How well do first-principles methods describe GeSb6Te10 (R-3m)?

### Formation energy
| source | value | notes |
|---|---|---|
| r2SCAN+rVV10 | -0.122 eV/atom | calculated |
| experiment | -191.51 kJ/mol, or -0.11676 eV/atom | formation enthalpy, layered tetradymite-like, 298 K, silver-saturated, extrapolated from 455-505 K, EMF of galvanic cells |

### Density
| source | value | notes |
|---|---|---|
| r2SCAN+rVV10 | 6.34 g/cm³ | calculated |
| experiment | 6.512 g/cm³ | trigonal, X-ray density |